Calculated properties

Formula & Space group & System & Functional & Remark & Result \\
\hline
rock salt GaN with Li on 4.17% of the cation sites and Si on 8.33% of the cation sites & - & stress-free, one quasi-random Ga42Si4Li2N48 cell & HSE06 on r2SCAN+rVV10 geometries & not checked against measurements & VBM relative to wurtzite, aligned at the anions -0.35 eV; lowest unoccupied level relative to that of the wurtzite phase, aligned at the anions -1.22 eV \\
ZrCp(NMe2)3 adsorbed on a free monolayer of WS2 & - & molecularly adsorbed at 0.72 per nm² & HSE06-D3//r2SCAN+rVV10 & not checked against measurements & adsorption energy, defined as E(adsorbate/surface) − E(surface) − E(free adsorbate) -1.13 eV \\
amorphous Si3N4 with 4.3 F and 4.3 NH per nm² & - & Hf atom (bonded to 4 N, and to N of the surface) of intact adsorbed Hf(NMe2)4, coverage 0.86 per nm² & HSE06 ΔSCF on r2SCAN+rVV10 geometries & not checked against measurements; one small patch, and a learned potential made the glass; the surface is metastable, as it has a lower form; less sure for a transition metal in a compound & ΔEb(Hf 4f7/2) with respect to Hf with 4 N nearest neighbors in gaseous Hf[N(CH3)2]4 0.53 eV \\
a single Ag adatom at an A step (with a square microfacet) of Os(0001) & - & - & transition-state theory on RPBE with r2SCAN+rVV10's prefactor & the same calculation in r2SCAN+rVV10 missed its lab check on barriers; only a scale, as the barrier is under 3 kT & terrace diffusion hop rate per path at 100 °C 8.7e+10 s⁻¹; terrace diffusion hop rate per path at 250 °C 1.8e+11 s⁻¹; terrace diffusion hop rate per path at 400 °C 2.8e+11 s⁻¹ \\
a-SiO₂ with 4.1 surface OH sites per nm² & - & band of the Si-O stretch of O bonded to Hf and Si (mixed with the bend of OH bonded to Si; 2 modes per cell) at the reacting site before the step O-H* + O-Hf(NEtMe)3* → (O)2Hf(NEtMe)2* + HNEtMe (earlier: Hf(NEtMe)4 binds at O-H and loses NEtMe as HNEtMe), A_cell = 1.5 nm² & GGA-PBEsol & such values missed their lab check in r2SCAN+rVV10; one small patch, and a learned potential made the glass & intensity-weighted mean harmonic frequency 971 cm-1 \\
free-standing (100) slab of polar orthorhombic (Pca21) Hf₀.₅Zr₀.₅O₂ with 6 cation layers & - & polar axis c, Hf and Zr in alternate planes, 1×2 cell, bare, doped with 1 N for O and 1 F for O per 51 Å² cell, dopants in the middle layers & PBEsol on r2SCAN+rVV10 geometries & not checked against measurements; the doped film is only metastable; its sign can depend on which middle layer the dopants took & change with doping in E_vac(high) − E_vac(low), with high and low denoting the faces as ranked before doping -0.39 eV \\
Hf₀.₅Zr₀.₅O₂:(La,Ta) in the polar Pca2₁ phase, on 6.25% and 6.25% of cation sites respectively & - & (001) film with εxx = εyy = -2% in the film plane, one Hf₁₄Zr₁₄La₂Ta₂O₆₄ SQS supercell, homogeneous reversal, former spacer layers carrying the polarization afterwards and former polar layers acting as spacers & DFT-LDA & the same calculation in r2SCAN+rVV10 missed its lab check; real films switch at far lower fields & intrinsic Ec from the steepest slope of the path (forward) 10.4 MV/cm; intrinsic coercive field from the maximum slope of the switching path, backward 10.9 MV/cm \\
reaction Zr(MeCp)2(CH3)* → Zr(MeCp)(CH3)* + (MeCp)* on Al-terminated D023-ZrAl3(110) & - & - & rev-vdW-DF2 & this method puts whole depositions too far uphill & ΔEr (each adsorbed species calculated separately) -0.37 eV \\
F⁻-induced Sc–N bond scission in the ScN model cluster ScF₂(H₂O)-NHSc(OH)₂(H₂O) in water & - & 1 M etchant, 3 more waters treated explicitly, bond from the metal to the incoming group forms first & ωB97M-V/SMD//B3LYP-D4 & this method missed its lab check; the metal has fewer neighbors than in many solids, so may react far more easily than its film; the metal may hold too few waters; ωB97M-V's barriers on metals are below measured ones; forms with a further bridge, which can be much lower, were left out & gas-phase electronic component of the free-energy barrier at 25 °C 71.9 kJ/mol; continuum solvation contribution to the Gibbs energy of activation at 25 °C -16.5 kJ/mol; zero-point energy contribution to the Gibbs free energy of activation at 25 °C -6.4 kJ/mol; thermal contribution to the activation enthalpy (excluding zero-point energy) at 25 °C 1.0 kJ/mol; −TΔ‡S (25 °C) -2.7 kJ/mol \\
wurtzite AlN & P63mc & Zn on Al's site next to interstitial H, charge +1, spin 1/2, about Cs symmetry, nucleus: N with 3 Al at 1.86 to 1.90 Å and 1 Zn at 1.89 Å, 3.35 Å from the atom with the most spin, mean of 2 alike & DD-PBE0 on HSE06 geometries & - & ¹⁴N isotropic hyperfine coupling constant 2.53 MHz; ¹⁴N dipolar HFCC A_dip (A∥ = A_iso + 2A_dip) 5.88 MHz; ¹⁴N nuclear quadrupole coupling constant 1.49 MHz; site spin magnetisation (Voronoi-cell integration) 0.111 electrons \\
missing arsenic atom near the interface of Al₀.₂₅Ga₀.₇₅As coherently grown on GaAs(001) & - & 9.2 Å from the interface 1 plane, in GaAs, coordinated to 4 Ga & TASK & one site in one model; a metastable level in HSE06; the defect moves or rebonds away from this site; not converged with the cell's size; the same calculation in HSE06 missed its lab check & thermodynamic charge transition level ε(-1/-2) referenced to the GaAs valence band maximum 1.00 eV; thermodynamic charge transition level ε(-2/-3) referenced to the GaAs valence band maximum 0.57 eV \\
amorphous oxide of Ga and Zn in the atomic ratio 1:2 & - & O atom (bonded to 1 Ga and 2 Zn; to 1 Ga and 3 Zn without the defect; 2.80 Å from the defect) at an O vacancy holding one H (charge +1; as H on metal; the missing O was bonded to 4 Zn; nearest metals Zn at 1.7 Å, Zn at 2.0 Å, Zn at 2.2 Å, Zn at 2.7 Å and Zn at 3.2 Å) & HSE06 on r2SCAN geometries & such values missed their lab check; a learned potential made the glass & ¹⁷O C_Q 6.05 MHz \\
reaction RhCp(CO)2* → Rh(cyclo[CCHCHCHCH])(CO)2* + H* on Rh(100) & - & - & RPBE//rev-vdW-DF2 & an adsorbate's ring lies on the surface, and has nearly left its metal & activation barrier relative to the adsorbed reactant 0.37 eV \\
bare MgO(100) & - & surface Mg atom (bonded to 5 O; 2.2 Å below the adsorbate-free surface's top heavy atom) beside the adsorbed product of the step Si2Cl6 → SiCl3* + SiCl3* (SiCl3 = trichlorosilyl), coverage 0.71 per nm² & r2SCAN+rVV10 & the product may have lower forms & minimum Mg–O bond length 2.00 Å; maximum bond distance r_max(Mg–O) 2.07 Å \\
the reaction Co(CH3CH(CH2)CH3)(tmeda)Cl* + H* → Co(tmeda)Cl* + CH3CH(CH3)CH3* on Al/Co-terminated CoAl(110) & - & tmeda: tetramethylethylenediamine & harmonic transition-state theory on r2SCAN+rVV10//rev-vdW-DF2 & the same calculation in rev-vdW-DF2 missed its lab check on barriers; the energy of spin polarization is rev-vdW-DF2's; the program warned about an electronic state; may be too high, as its change with spin is borrowed; the barrier may be far too high, as the path may not begin at the reactant's lowest pose; the path may not begin at the reactant's pose; the slab's lower magnetic state isn't used & log10 kb (s⁻¹ per site, unit coverages) at 300 °C -0.8 \\
hydrogen-terminated silicon (110) surface with a single hydrogen atom on every outermost silicon atom & - & ordered monolayer of the alkyne C20H38 (Si-H* + R-C≡CH → Si-CH=CHR*, R = octadecyl) & BEEF-vdW on rev-vdW-DF2 geometries & not checked against measurements; a small difference, which magnifies errors & incremental reaction energy per added molecule (3.19 → 4.79 nm⁻², negative if exothermic) -2.4 eV \\
OH-saturated 4H-SiC(0001), each outermost Si carrying one OH & - & ordered monolayer of the aminosilane C8H21NSi (O-H* + R-SiMe2(NMe2) → O-SiMe2R* + HNMe2, R = butyl), 3.05 molecules/nm², 1 per cell & rev-vdW-DF2 & this kind of calculation missed its lab check; on the hexagonally stacked one of this polytype's two terraces; the reference surface relaxed to a lower form & monolayer height, measured from the uncoated surface's highest atom to the molecules' highest atom with H omitted 6.3 Å \\
protonolysis reaction ScCl₃ + CH₃C(O)OH → Sc(CH₃C(O)O)Cl₂ + HCl in the gas phase & - & - & r2SCAN-D4//ωB97X-D3(BJ) & the same calculation in ωB97M-V missed its lab check on activation energies; the saddle lies below the separated products & H(TS) − H(separated reactants) at 298 K on the singlet (S = 0) surface -92.0 kJ/mol \\
HfSiO4 & I41/amd & N on O's site next to Si on Hf's site, charge 0, Cs symmetry, local vibrational mode: the 3rd highest of 3, mostly of atoms other than the defect's Si and N, in a phonon gap & r²SCAN & may depend on the cell's size and k-points; may lie within the host's longitudinal optical band & fraction of the mode's kinetic energy on one Si atom 2.62 Å from the defect Si atom 0.24; fractional contribution to the kinetic energy of the mode from one oxygen atom located 1.86 Å from the defect silicon 0.15; fractional contribution to the kinetic energy of the mode from one oxygen atom located 1.89 Å from the defect silicon 0.12; squared amplitude of the normalized mass-weighted eigenvector on a nearby O atom (larger value of 2 such atoms) 0.10; normalised kinetic energy distribution (KED) weight of the O atom contributing less to the mode out of 2 nearby 0.10; proportion of the vibrational mode's kinetic energy localised on the silicon of the defect 0.05 \\
C2* on Al/Cu-terminated η2-CuAl(001), Miller indices in the b < c < a setting & - & - & RPBE//rev-vdW-DF2 & the same calculation in rev-vdW-DF2 missed its lab check & formation energy ΔEf with respect to gaseous CH₄ and H₂ 4.58 eV \\
pre-reaction complex of the gas-phase protolysis SnCl₂ + PH₃ → Sn(PH₂)Cl + HCl & - & spin multiplicity 1 & r2SCAN-D4//ωB97X-D3(BJ) & not checked against measurements & ΔH(298 K) relative to separated reactants -46.2 kJ/mol \\
clean Ir(111) & - & ordered monolayer of the phosphonic acid C7H9O3P (R-PO(OH)2 → RPO3H* + ½ H2, R = benzyl), 3.93 molecules/nm², 2 per cell & rev-vdW-DF2 & not checked against measurements; a thicker slab probably binds a little more strongly & energy change per molecule on reaction of the gas with the uncoated surface (negative if energy is released) -1.66 eV; area-normalized reaction energy with respect to the uncoated substrate and the vapor (negative values favorable) -6.5 eV/nm² \\
missing oxygen atom near the interface of o-Hf₀.₅Zr₀.₅O₂(100) on a-SiO₂ & - & 1.9 Å deep in a-SiO₂, measured from interface 1 & r²SCAN & one site in one model; the defect moves or rebonds away from this site; a nearby site is lower; a lower state of another sort isn't counted; the same calculation in HSE06 missed its lab check & Et − EV (+2/0, o-Hf₀.₅Zr₀.₅O₂) 1.35 eV \\
amorphous oxide of Ga and Zn in the atomic ratio 1:1 & - & O atom (neighbours Ga at 1.87 Å (which has 4 O), Ga at 1.88 Å (4 O), Ga at 2.03 Å (3 O); 2.61 Å from the defect) at an O vacancy holding one H (charge -1; as H on metal; the missing O was bonded to 2 Ga and 1 Zn; nearest metals Ga at 1.7 Å, Ga at 2.0 Å, Zn at 2.2 Å, Ga at 3.6 Å and Ga at 3.6 Å) & r²SCAN & not checked against measurements; a learned potential made the glass; metals trap two of the electrons; without the cell's charged background, about 0.2 eV higher per unit of positive charge; with the core hole its sign may differ & initial-state contribution to the O 1s binding energy shift from the average over O atoms in the defect-free film -0.12 eV; O 1s binding energy shift in the initial-state approximation, relative to the same atom without the defect -0.47 eV \\
theta-Al₂O₃ & - & Mg substituting for Al, 6-fold O-coordinated Al site, mean distance 1.93 Å, total magnetic moment 2 μB for q = +1 and 1 μB for q = 0 & HSE & the carrier changes its orbital on the way; from an extrapolated curve; such barriers missed their lab check, and real ones can be far lower & classical hole capture barrier at charge 0 from the configuration coordinate diagram 0.18 eV; Marcus activation energy for hole capture by the defect in charge state 0 0.18 eV \\
added fluorine atom in amorphous W₄N & - & average over structural realizations, tunnelling omitted & RPBE + harmonic transition-state theory on rescaled r2SCAN geometries and vibrations & not checked against measurements; a most stable site has a host atom moved to another place, and a lower one may have been missed; an unconverged hop may be higher; the glass itself settled at a site, which makes this unsure; a cell of the glass isn't fully settled; the settled glass's own saddles weren't calculated, which makes the barrier unsure; for H in metallic glasses such barriers are mostly above the measured ones; a learned potential made the glass; may be off by several orders of magnitude & log10 of the diffusion coefficient in m²/s at 25 °C -46.4; log10 of the diffusion coefficient in m²/s at 100 °C -38.4; log10 of the diffusion coefficient in m²/s at 400 °C -24.2 \\
gaseous AsI2 & - & name: arsenic diiodide & binary-encounter-Bethe (BEB) theory on G0W0 levels//ωB97X-D3(BJ) & not checked against measurements & electron energy at which the ionization cross section peaks 52 eV \\
GaF₃(011̄2) slab with one more GaF₃ unit & - & reaction Ga(C2H5)2* + F* + Zn(C2H5)2(g) → Ga(C2H5)3* + ZnF(C2H5)(g) at the added Ga atom (originally bonded to 6 F), A = 2.01 nm² per surface cell & r2SCAN+rVV10 & not checked against measurements; a state may be metastable & reaction energy of the ligand's uptake 0.56 eV \\
surface reaction Al(CH₃)₃_ads → Al(CH₃)₂_ads + CH₃_ads on NiAl(100), Al termination & - & - & harmonic transition-state theory on r2SCAN+rVV10//rev-vdW-DF2 & the same calculation in rev-vdW-DF2 missed its lab check on barriers; it probably has a faster way to split; an earlier saddle may be higher & log10 k_fwd (s⁻¹) at 200 °C 11.2; log10 k_fwd (s⁻¹) at 300 °C 11.4; log10 k_fwd (s⁻¹) at 400 °C 11.6; log10 kb (s⁻¹ per site, unit coverages) at 300 °C 3.8; log10 γ at 300 °C, γ = reaction probability per gas-surface collision 0.0 \\
Ge on Ru's site in amorphous Ru50Ti50 & - & mean over sites & RPBE on r2SCAN geometries & not checked against measurements; a learned potential made the glass; sites were chosen for an easy hop of the host's atom & solute–vacancy binding energy for an adjacent Ru vacancy (positive = attraction) 0.03 eV; vacancy exchange barrier with a neighboring Ru vacancy 0.42 eV \\
HfSSe-on-HfS₂ heterobilayer at a fractional upper-layer shift of 7/12 of the long unit-cell diagonal from the AbC CbA registry, HfSSe ordered S-Hf-Se bottom to top & - & AbC AcB at 1/3, sites lettered bottom first, anions capitalized, common strained lattice & r2SCAN+rVV10 & not checked against measurements & ΔE vs. AbC AcB stacking 5.94 meV per unit cell; perpendicular distance between facing atomic planes of neighbouring layers 3.135 Å; Δφ (electrostatic potential in vacuum, above minus below) -51.1 mV \\
B1 PbS & - & Rh substituting for Pb & DD-RSH-CAM & a charge may not be stable; this method missed its lab check & minimum stable charge state -1 e \\